DFT results

| Crystal | Space group | System | Functional | Remark | Result |
|---|---|---|---|---|---|
| clean C54-TiSi₂(001) slab | - | N atom (in C9H17N2Zr; bonded to 2 C and Zr) of reacted ZrCp(NMe2)3 (split into C9H17N2Zr (on Si and Ti) and C2H6N (on Ti)), adsorbed at a surface density of 0.64 × 10¹⁴ per cm² | r2SCAN ΔSCF on r2SCAN+rVV10 geometries | its lab check passed, but had no case like this; the thin slab distorts; the surface is metastable, as it has a lower form; other products may be lower | E_B(N 1s) (E_F = 0, calibrated to one experimental line) 397.83 eV |
| isolated slab with 6 metal-atom layers built from bulk ferroelectric Pca21 HfO₂ in the (101) orientation | - | polar direction c, 36 Å² surface cell with 1 F⁻ attached to the positive face and 1 O exchanged for F on the negative face | LDA on r2SCAN+rVV10 geometries | not checked against measurements; the bare film is only metastable | ΔE per added surface charge pair vs. the bare slab (HF consumed, H₂O released, ΔE < 0 is favorable) -4.272 eV |
| the reaction RuCl4* → RuCl3* + Cl* on Ru(0001) precovered with 13.8 Al per nm² | - | 1.02 nm² cell | harmonic transition-state theory on optB88-vdW//rev-vdW-DF2 | the same calculation in rev-vdW-DF2 missed its lab check on clean surfaces' barriers; may be too fast, as any rise to the separated fragments isn't counted; further bonds break past the saddle | log10 k_f(200 °C) in s⁻¹ 9.2; log10 k_f(300 °C) in s⁻¹ 9.9; log10 k_f(400 °C) in s⁻¹ 10.4; base-10 logarithm of the reactive sticking coefficient at 300 °C 0.0 |
| aqueous etch step in which HF₂⁻ breaks the Si-O bond of the Zr-silicate cluster SiF₃-OZr(OH)₃ | - | 3 extra explicit H2O, [etchant] = 1 M, associative pathway | B3LYP-D4/C-PCM | this method missed its lab check; the metal has fewer neighbors than in many solids, so may react far more easily than its film; the metal may hold too few waters; forms with a further bridge, which can be much lower, were left out | rise in G at 25 °C evaluated between the same two points as the ωB97M-V barrier 59.1 kJ mol⁻¹ |
| aqueous conversion of [Co(C6H4O7)(H2O)3]⁻ (octahedral, singlet, ligand bound by 1 alcohol O and 2 carboxyl O) to [Co(C6H5O7)(OH)(H2O)2]⁻ (octahedral, singlet, ligand bound by 1 alcohol O and 2 carboxyl O, protonated at carboxyl O) | - | balanced by liquid water; ligand, in any protonation state: citrate | r2SCAN-D4/SMD//B3LYP-D4 with no outer waters | not checked against measurements | ΔG⦵ at 25 °C 1.7 kJ mol⁻¹ |
| α-cristobalite SiO₂ cut along the (101) plane and hydroxylated to 4.9 Q³ Si–OH groups per nm² | - | etch step (*NH)Si(CH3)3 + HCl(g) → *NH2 + SiCl(CH3)3(g) (HCl breaking the last Si-N back bond), periodic slab with a lateral area of 1.63 nm² | rev-vdW-DF2//r2SCAN+rVV10 | r2SCAN+rVV10 missed its lab check on barriers; a higher saddle may lie on the way; the saddle covers only a later part of the step; the saddle covers only part of the step | reverse activation energy relative to the adsorbed products 0.91 eV |
| amorphous In-Zn mixed oxide with a molar In-to-Zn ratio of 2:1 | - | O atom (bonded to 2 In and 2 Zn; 3.70 Å from the defect) at interstitial H (charge +1; as a hydroxyl; nearest metals Zn at 2.4 Å, Zn at 2.5 Å, In at 2.6 Å, Zn at 2.6 Å and Zn at 3.0 Å) | HSE06 on r2SCAN geometries | such values missed their lab check; a learned potential made the glass | ¹⁷O C_Q -3.07 MHz |
| H–Si(100)(2×1) with one Si–H bond per dimer atom | - | adsorbed product of the step Si-H* + CoCp(CO)2 → Si-Co(CO)2* + CpH, adsorbed at a surface density of 0.85 × 10¹⁴ per cm² | r2SCAN on r2SCAN+rVV10 geometries | the product may have lower forms | adsorbate-induced VL shift vs. the surface before adsorption 0.44 eV |
| bare Cu(111) | - | one impact of a neutral 50 eV Ar atom, incident along the normal, aimed at a point 0.1 Å from the highest Cu atom, on a line that passes 0.10 Å from Cu at the top and 1.36 Å from Cu 2.1 Å below the top, slab at 0 K, depths below the host's highest atom, negative above it | r2SCAN molecular dynamics | one trajectory, not a mean | slab kinetic energy at 501.3 fs 5.79 eV |
| theta-aluminum(III) oxide | - | Hf_Al–V_Al complex, charge 0, spin 1, on the Al site with 4 O at a mean 1.77 Å and the Al site with 4 O at a mean 1.77 Å, about Cs symmetry, nucleus: O with 3 Al at 1.76 to 1.88 Å, 2.67 Å from the atom with the most spin, mean of 2 alike | DFT-HSE06 | the ground state is unsure | ¹⁷O A_iso -0.88 MHz; anisotropic ¹⁷O hyperfine coupling constant b (A∥ = a + 2b) -2.14 MHz; ¹⁷O quadrupolar coupling constant C_Q 2.76 MHz; quadrupole asymmetry parameter 0.18; Voronoi spin population of the atom 0.021 electrons; l = 1 component of the spin population in the atom's PAW sphere 0.019 electrons |
| Ni2Al3 | P-3m1 | K on Al's site, the lowest of the inequivalent sites, rich limits set by the pure elements or spontaneous vacancies, ignoring other compounds | RPBE on r2SCAN geometries | not checked against measurements | dissolution energy of K from bulk K (Ni-rich) 4.19 eV; dissolution energy of K from bulk K (Al-rich) 5.18 eV |
| α-germanium | - | C_Ge–N_Ge complex, q = 0, S = 1/2, nearly C_3v, lattice parameters fixed at experimental values | DD-PBE0 on HSE06 geometries | - | total spin-up minus spin-down population of the C atoms 0.49 electrons; total spin-up minus spin-down population of the Ge atoms 0.50 electrons; total spin-up minus spin-down population of the N atoms 0.01 electrons |
| BN | F-43m | vanadium (V, which isn't a vacancy) on B's site, net spin 0 μB at charge +2 and 1 μB at charge +1 | DFT-HSE06 | such values missed their lab check | free-to-bound emission linewidth at 0 K (electron capture in charge state +2) 0.63 eV |
| elementary step CH₃C* + * → CH₃* + C* on Ir(100) | - | - | RPBE//rev-vdW-DF2 | - | activation energy (E_a) relative to the adsorbed reactant state 1.51 eV |
| step Al(CH₃)₂ClI* + Cu* -> Al(CH₃)ClI* + Cu(CH₃)* over Al/Cu-terminated θ CuAl₂(101) | - | - | rev-vdW-DF2 | this method missed its lab check | E_act vs. separately adsorbed reactants 1.22 eV |
| β-Ga2O3 | C2/m | Ir on Ga's site, charge +1, spin 1/2, on the Ga site with 6 O at a mean 2.00 Å, about Cs symmetry, nucleus: Ir with 6 O at 1.95 to 2.04 Å, part of the defect and with the most spin | DD-PBE0 on HSE06 geometries | - | Voronoi spin population of the atom 0.718 electrons |